iridium (space group Fm-3m, #225), Mo impurity on the (111) surface, unreconstructed, with the B step (close-packed, with a triangular microfacet), on the vicinal (332) surface with terraces 12.5 Å wide, one Mo per 8.1 Å of step, with Mo as an adatom on the terrace, in an fcc hollow; GGA-PBEsol; atomic magnetic moment of molybdenum: 0.0 μB
h-BN (space group P63/mmc), Be on B's site next to a vacancy of N, at the measured lattice, charge 0; r²SCAN (remark: the vacancy's electrons may be shared out unevenly); average Bader charge of 2 B atoms 1.8 Å from the defect center: 1.45 e; average Bader charge of 2 N atoms 2.0 Å from the defect center: -2.26 e; average Bader charge of 2 N atoms 2.5 Å from the defect center: -2.21 e; average Bader charge of 2 B atoms 2.6 Å from the defect center: 2.22 e; average Bader charge of 2 N atoms 3.1 Å from the defect center: -2.23 e; average Bader charge of 2 B atoms 3.2 Å from the defect center: 2.22 e
clean (110) face of SnO2 in the rutile structure, F atom (in F5Mo; bonded to Mo, and to Sn of the surface) of reacted MoF6 (split into F5Mo (on O and Sn) and F (on Sn)), coverage 0.78 per nm²; r2SCAN on r2SCAN+rVV10 geometries (remark: other products may be lower; less sure, as electrons probably drifted into a level that the hole pulls down); Bader charge of F with the core hole (hole charge included): -0.01 e; ΔN_Bader of the adsorbate (core-hole state minus ground state, overestimates charge transfer): 0.24
monoclinic ZrO2 (space group P21/c), Al on Zr's site next to Ga on Zr's site, charge -1, spin 1/2, about C1 symmetry, nucleus: O with 1 Ga at 1.91 Å and 2 Zr at 2.13 to 2.19 Å, 2.56 Å from the atom with the most spin; r2SCAN on HSE06 geometries (remark: this charge is never the stable one); C_Q(¹⁷O): -3.89 MHz; N↑ − N↓ in the atom's Voronoi cell: 0.094 electrons